{"compound": "Ti4Fe (110)", "space_group": "#87", "system": "15.0 Å film", "method": "MS-PBEl", "remark": "doubtful: it includes the strain energy of another functional's geometry", "surface energy γ [J m-2]": 1.88}
{"compound": "Ca2ScO3 (001)", "space_group": "#71", "system": "9.9 Å film", "method": "DFT-r2SCAN", "surface energy γ [J m-2]": 0.81}
{"compound": "Pb3Sn2SSe4 (100)", "space_group": "#139", "system": "4.2 Å film", "method": "DFT-r2SCAN", "surface energy γ [J m-2]": 0.18}
{"compound": "Ga3PAs2 (110)", "space_group": "#36", "system": "11.6 Å film", "method": "BEEF-vdW", "remark": "doubtful: it includes the strain energy of another functional's geometry", "surface energy γ [J m-2]": 0.58}